In$_{2}$AlN$_{3}$ (Imm2, #44) by LDA -> electron band mass 0.12 m_0